Computed values

Nb₂VRu₃ (P4/mmm, no. 123) by DFT-r2SCAN → colour parameter L* 83, colour parameter a* 1, colour coordinate b* -2, colour coordinate C* (CIELAB) 2
YCuZn₂ (Cmcm, no. 63) by DFT-r2SCAN → colour parameter L* 79, colour parameter a* 2, colour coordinate b* -3, colour coordinate C* (CIELAB) 4
Ti4GaC2Bi (P-6m2) by DFT-r2SCAN → colour parameter L* 76, colour parameter a* 3, colour coordinate b* 9, colour coordinate C* (CIELAB) 9
La₂PdCu₃Zn₄ (P-4m2, no. 115) by DFT-r2SCAN → colour parameter L* 85, colour parameter a* 0.00, colour coordinate b* 10, colour coordinate C* (CIELAB) 10
Zr₉Pt₁₁ (I4/m, no. 87) by DFT-r2SCAN → colour parameter L* 74, colour parameter a* 3, colour coordinate b* 2, colour coordinate C* (CIELAB) 3
Sc3IrPd2 (P4/mmm) by DFT-r2SCAN → colour parameter L* 72, colour parameter a* 1, colour coordinate b* 17, colour coordinate C* (CIELAB) 17
SrMgZn₂In₂ (P-3m1, no. 164) by DFT-r2SCAN → colour parameter L* 84, colour parameter a* 0.00, colour coordinate b* -2, colour coordinate C* (CIELAB) 2
Sc₂RhPtGa₄ (Amm2, no. 38) by DFT-r2SCAN → colour parameter L* 76, colour parameter a* 5, colour coordinate b* 2, colour coordinate C* (CIELAB) 6
Y₃SeS₂ (Immm, no. 71) by DFT-r2SCAN → colour parameter L* 87, colour parameter a* -4, colour coordinate b* 38, colour coordinate C* (CIELAB) 38
NdOs₂Si₂ (I4/mmm, no. 139) by DFT-r2SCAN → colour parameter L* 68, colour parameter a* 1, colour coordinate b* 2, colour coordinate C* (CIELAB) 2
Ca₂Pt₂O₇ (Fd-3m, no. 227) by DFT-r2SCAN → colour parameter L* 49, colour parameter a* 0.00, colour coordinate b* -11, colour coordinate C* (CIELAB) 11
Ca₂RhPd₃Sn₄ (P-4m2, no. 115) by DFT-r2SCAN → colour parameter L* 82, colour parameter a* 3, colour coordinate b* 13, colour coordinate C* (CIELAB) 13